ordered Sr0.2Ca0.8S (C2/m, no. 12); BEEF-vdW (remark: doubtful: it includes the strain energy of another functional's geometry); E_f -2.27 eV atom⁻¹
CaSb2F12 (C2, no. 5); SevenNet-l3i5+D3(BJ) (machine-learned potential); E_f -2.70 eV atom⁻¹
MgGe2O3 (C2/m, no. 12); LDA; E_f -1.81 eV atom⁻¹
lead iron tantalate (Pb2FeTaO6) (I4/m, no. 87); GGA-PBEsol (remark: not the ground state); E_f -1.79 eV atom⁻¹
ordered Rb3Ta0.5Nb0.5Se3Te (Cm, no. 8); r²SCAN; E_f -1.25 eV atom⁻¹
ordered BeGeP0.5As1.5 (C2, no. 5); r²SCAN; E_f -0.27 eV atom⁻¹
V-Fe-Sn compound VFe2Sn3 (Cmmm, no. 65); GAM (remark: doubtful: it includes the strain energy of another functional's geometry); E_f 0.14 eV atom⁻¹
MgFeAlO4 (Imma); GGA-PBEsol (remark: not the ground state); E_f -2.33 eV atom⁻¹
Fe-Pt-Ni compound Fe5Pt4Ni (Pmmm, no. 47); HSE (remark: doubtful: it includes the strain energy of another functional's geometry); E_f -0.43 eV atom⁻¹
palladium germanide Pd5Ge (C2/m, no. 12); GGA-PBEsol; E_f -0.33 eV atom⁻¹
ruthenium indium oxide RuInO4 (P2/c, no. 13); HSE (remark: not the ground state); E_f -1.17 eV atom⁻¹
Sc3Hf2ZrIr6 (Cmmm); HSE; E_f -1.12 eV atom⁻¹
cesium potassium sodium iodide Cs2K3NaI6 (Cm, no. 8); r²SCAN; E_f -1.79 eV atom⁻¹
Au-Ag-In compound AuAg2In (I-4m2, no. 119); GGA-PBEsol; E_f -0.12 eV atom⁻¹
Hf4NbW3C6 (P1); r²SCAN; E_f -0.72 eV atom⁻¹
hexagonal yttrium indium oxide (P63cm, no. 185); optB86b-vdW (remark: doubtful: it includes the strain energy of another functional's geometry); E_f -2.80 eV atom⁻¹